water-solvated [Rh(OH)$_{3}$(H$_{2}$O)$_{3}$] complex, six-coordinate octahedral, total spin 0 by ωB97M-V/SMD//B3LYP-D4 with no outer waters => HOMO energy -9.206 eV, LUMO energy (may be a diffuse state) 0.595 eV, continuum solvation energy -172.8 kJ/mol, dipole moment 8.58 D
aqueous [ZnBr(H2O)5]⁺, octahedral, singlet by ωB97M-V/SMD//B3LYP-D4 with no outer waters => HOMO energy -9.527 eV, LUMO energy (may be a diffuse state) 0.422 eV, continuum solvation energy -375.4 kJ/mol, dipole moment (about the center of mass) 16.35 D
aqueous [In(C8H5O4)(OH)(H2O)4]⁺, octahedral, singlet, ligand bound by 1 carboxyl O, protonated at carboxyl O; ligand, in any protonation state: phthalate by ωB97M-V/SMD//B3LYP-D4 with no outer waters => HOMO energy -9.770 eV, LUMO energy (may be a diffuse state) 0.131 eV, continuum solvation energy -353.4 kJ/mol, dipole moment (about the center of mass) 10.76 D
water-solvated [PbF$_{2}$(H$_{2}$O)] complex, distorted trigonal pyramidal, singlet by ωB97M-V/SMD//B3LYP-D4 with no outer waters => HOMO energy -10.492 eV, LUMO energy (may be a diffuse state) 0.716 eV, continuum solvation energy -169.9 kJ/mol, dipole moment 11.91 D
aqueous [Al(C3H2O4)(OH)(H2O)3], octahedral, singlet, ligand bound by 2 carboxyl O; ligand, in any protonation state: malonate by ωB97M-V/SMD//B3LYP-D4 with no outer waters => HOMO energy -9.988 eV, LUMO energy (may be a diffuse state) 0.521 eV, continuum solvation energy -233.1 kJ/mol, dipole moment 15.63 D
aqueous [YF2(H2O)6]⁺, dodecahedral, singlet by ωB97M-V/SMD//B3LYP-D4 with no outer waters => HOMO energy -11.862 eV, LUMO energy (may be a diffuse state) 0.407 eV, continuum solvation energy -444.6 kJ/mol, dipole moment (about the center of mass) 15.08 D
[NbOCl(OH)2(H2O)2] species in an aqueous medium, distorted octahedral, singlet by ωB97M-V/SMD//B3LYP-D4 with no outer waters => HOMO energy -10.555 eV, LUMO energy (may be a diffuse state) 0.535 eV, continuum solvation energy -140.8 kJ/mol, dipole moment 12.55 D
[MoO$_{2}$F$_{3}$(OH)]³⁻(aq), distorted octahedral geometry, doublet spin state by ωB97M-V/SMD//B3LYP-D4 with no outer waters => HOMO energy -6.510 eV, LUMO energy (may be a diffuse state) 1.129 eV, continuum solvation energy -1934.0 kJ/mol, dipole moment (about the center of mass) 2.50 D
[Ce(HO$_{2}$)(H$_{2}$O)$_{7}$]³⁺ complex in water, distorted capped square antiprismatic, singlet, ligand bound by 1 O and 1 OH, protonated at coordinated O; ligand, in any protonation state: peroxide by ωB97M-V/SMD//B3LYP-D4 with no outer waters => HOMO energy -11.145 eV, LUMO energy (may be a diffuse state) -2.477 eV, continuum solvation energy -1916.8 kJ/mol, dipole moment (about the center of mass) 14.76 D
aqueous species Co(C$_{6}$H$_{5}$O$_{2}$)(H$_{2}$O)$_{4}$⁺, octahedral, quartet, ligand bound by 1 phenolic O and 1 phenolic OH, protonated at coordinated phenolic O; ligand, in any protonation state: catecholate by ωB97M-V/SMD//B3LYP-D4 with no outer waters => HOMO energy -7.805 eV, LUMO energy (may be a diffuse state) 0.483 eV, continuum solvation energy -342.1 kJ/mol, dipole moment (about the center of mass) 13.79 D
[Cr(NH$_{3}$)(H$_{2}$O)$_{5}$]³⁺ complex in water, quartet state, octahedral geometry by ωB97M-V/SMD//B3LYP-D4 with no outer waters => HOMO energy -12.332 eV, LUMO energy (may be a diffuse state) -0.441 eV, continuum solvation energy -1949.7 kJ/mol, dipole moment (about the center of mass) 3.14 D
[Ga(C$_{2}$H$_{8}$N$_{2}$)$_{2}$(H$_{2}$O)$_{2}$]³⁺ complex in water, octahedral, singlet, ligand bound by 4 amine N; ligand, in any protonation state: ethylenediamine by ωB97M-V/SMD//B3LYP-D4 with no outer waters => HOMO energy -11.325 eV, LUMO energy (may be a diffuse state) 0.337 eV, continuum solvation energy -1759.4 kJ/mol, dipole moment (about the center of mass) 3.79 D
aqueous species VO(H$_{2}$O$_{2}$)(O$_{2}$)(H$_{2}$O)$_{3}$⁺, distorted pentagonal bipyramidal, singlet, ligand bound by 2 O and 1 OH, protonated at O and coordinated O; ligand, in any protonation state: peroxide by ωB97M-V/SMD//B3LYP-D4 with no outer waters => HOMO energy -9.817 eV, LUMO energy (may be a diffuse state) -0.419 eV, continuum solvation energy -383.0 kJ/mol, dipole moment (about the center of mass) 13.87 D
water-solvated [SnF$_{3}$(OH)(H$_{2}$O)$_{2}$] complex, six-coordinate octahedral, total spin 0 by ωB97M-V/SMD//B3LYP-D4 with no outer waters => HOMO energy -11.408 eV, LUMO energy (may be a diffuse state) 0.045 eV, continuum solvation energy -193.8 kJ/mol, dipole moment 15.12 D
aqueous [SrF(H2O)7]⁺, distorted square antiprismatic, singlet by ωB97M-V/SMD//B3LYP-D4 with no outer waters => HOMO energy -11.297 eV, LUMO energy (may be a diffuse state) 0.314 eV, continuum solvation energy -358.4 kJ/mol, dipole moment (about the center of mass) 12.27 D
aqueous [Pb(C2H3N3)(H2O)5]²⁺, distorted pentagonal pyramidal, singlet, ligand bound by 1 ring N, protonated at ring N; ligand, in any protonation state: 1,2,4-triazole by ωB97M-V/SMD//B3LYP-D4 with no outer waters => HOMO energy -10.577 eV, LUMO energy (may be a diffuse state) 0.497 eV, continuum solvation energy -852.4 kJ/mol, dipole moment (about the center of mass) 5.82 D